Simulation summary

transition-state theory with Eckart tunneling on PBE0-D3(BJ)//ωB97X-D3(BJ) gives the metathesis reaction PtF6 + TiCl4 → PtClF5 + TiCl3F in the gas phase (remark: not checked against measurements; in ωB97M-V at 300 °C it's limited by collisions, so only an upper bound; overstated, as the saddle lies below the reactants; the pair may be trapped as a complex; strong spin-orbit coupling is left out) a log10 of the high-pressure-limit rate constant (cm³ molecule⁻¹ s⁻¹) at 100 °C of -10.1, a log10 of the high-pressure-limit rate constant (cm³ molecule⁻¹ s⁻¹) at 200 °C of -10.7, a log10 of the high-pressure-limit rate constant (cm³ molecule⁻¹ s⁻¹) at 300 °C of -11.2 and a log10 of the high-pressure-limit rate constant (cm³ molecule⁻¹ s⁻¹) at 400 °C of -11.5.
PBEsol on HSE06 geometries predicts that a Cr–Zn defect pair (Cr_i–Zn_Si) in Si (charge -1, spin 5/2, about C3v symmetry, nucleus: Si with 4 Si at 2.36 to 2.41 Å and 1 Cr at 2.77 Å, 2.77 Å from the atom with the most spin, mean of 3 alike) (remark: the isotropic part lacks core polarization) has a Si-29 contact hyperfine constant of 1.95 MHz and an A_dip(²⁹Si) (A∥ = A_iso + 2A_dip) of -1.37 MHz.
DFT-HSE06 predicts that an Y–Nb defect pair (Y_Zr–Nb_Zr) in monoclinic ZrO2 (charge -1, spin 1/2, about C1 symmetry, nucleus: Zr with 7 O at 2.05 to 2.28 Å, 3.42 Å from the atom with the most spin) (remark: hardly checked against measurements for such a metal; the isotropic part lacks core polarization) has a b(⁹¹Zr) (axial hf coupling, A∥ = a + 2b) of -0.52 MHz.
r2SCAN on PBEsol geometries predicts that S interstitial at the 1/2⟨111⟩ 71° mixed dislocation in Ta (space group Im-3m) (b = 1/2⟨111⟩, line direction ⟨111⟩, slip plane (110), defect spacing of 8.5 Å along the line) (remark: this method missed its lab check) has a defect–dislocation interaction energy, with attraction counted as positive of 1.44 eV.